Calculated properties

crystal	system	theory	remark	result
formation of [CdCl(H2O)5]⁺ from [Cd(H2O)7]²⁺ and Cl⁻ in aqueous solution with release of 2 H2O	-	LC-ωPBE-D3(BJ)/SMD//B3LYP-D4 with no outer waters	the same calculation in ωB97M-V/SMD missed its lab check; the method's mean absolute error on like measurements is 8.8 log units	log10 K_assoc at T = 25 °C 12.4
the aqueous equilibrium [Cu(H2O)6]²⁺ + SO4²⁻ ⇌ [Cu(SO4)(H2O)5] + H2O	ligand, in any protonation state: sulfate	r2SCAN-D4/SMD//B3LYP-D4 with 12 explicit outer waters	the same calculation in ωB97M-V/SMD missed its lab check; the method's mean absolute error on like measurements is 1.9 log units	log10 K_assoc at T = 25 °C 6.0
complex formation step NH2OH + [Fe(NH2OH)2(H2O)4]³⁺ ⇌ [Fe(NH2OH)3(H2O)3]³⁺ + H2O in aqueous medium	ligand, in any protonation state: hydroxylamine	LC-ωPBE-D3(BJ)/SMD//B3LYP-D4 with no outer waters	the same calculation in ωB97M-V/SMD missed its lab check; the method's mean absolute error on like measurements is 8.8 log units	log10 K_assoc at T = 25 °C 6.6
complex formation step NH3 + [Ir(NH3)4(H2O)2]³⁺ ⇌ [Ir(NH3)5(H2O)]³⁺ + H2O in aqueous medium	-	ωB97M-V/C-PCM//B3LYP-D4 with no outer waters	the same calculation in ωB97M-V/SMD missed its lab check	log10 K_assoc at T = 25 °C 12.4
aqueous complexation reaction [Zn(H2O)6]2+ + CH4N2O = [Zn(CH4N2O)(H2O)5]2+ + H2O	ligand, in any protonation state: urea	r2SCAN-D4/SMD//B3LYP-D4 with no outer waters	the same calculation in ωB97M-V/SMD missed its lab check; the method's mean absolute error on like measurements is 8.8 log units	log10 K_assoc at T = 25 °C 0.4
aqueous equilibrium [Ti(H2O)7]⁴⁺ + Cl⁻ ⇌ [TiCl(H2O)5]³⁺ + 2 H2O	-	ωB97M-V/C-PCM//B3LYP-D4 with no outer waters	the same calculation in ωB97M-V/SMD missed its lab check	log10 K_assoc at T = 25 °C 22.7
aqueous complexation reaction [Pb(H2O)6]2+ + C3H4N2 = [Pb(C3H4N2)(H2O)5]2+ + H2O	ligand, in any protonation state: pyrazole	r2SCAN-D4/SMD//B3LYP-D4 with 12 explicit outer waters	the same calculation in ωB97M-V/SMD missed its lab check; the method's mean absolute error on like measurements is 1.9 log units	log10 K_assoc at T = 25 °C 1.4
the aqueous equilibrium [Cu(H2O)6]²⁺ + C2H8N2 ⇌ [Cu(C2H8N2)(H2O)3]²⁺ + 3 H2O	ligand, in any protonation state: ethylenediamine	ωB97M-V/SMD//B3LYP-D4 with 12 explicit outer waters	this method missed its lab check; the method's mean absolute error on like measurements is 1.8 log units; a structure keeps a stray imaginary mode	log10 K_assoc at T = 25 °C 14.0; standard Gibbs free energy of reaction at 25 °C -80.1 kJ/mol